r²SCAN run on Ca3AsPO8 (space group R3m) (remark: doubtful: the cell and its end members may not have kept one structure) finished: Ca₃P₂O₈–Ca₃As₂O₈ mixing energy (R3̄m endmembers as reference) = 11.22 meV/atom